Calculated properties

compound; symmetry; system; method; computed smallest direct gap [eV]
Ag2ClBr; R-3m; +3% biaxial strain in the (0001) plane, other dimensions held; PBE0@PBE; 2.874
Al4As3Sb; R3m; +2.4% biaxial strain in the (10-10) plane; DFT-PBE; 0.518